RPBE run on Al impurity at the bcc-Mo Σ11(113)[1-10] STGB, one solute atom per 0.99 nm² (remark: the same calculation in r2SCAN missed its lab check) finished: solute binding energy at the most stable site relative to a substitutional site in bulk Mo, negative if bound = -0.38 eV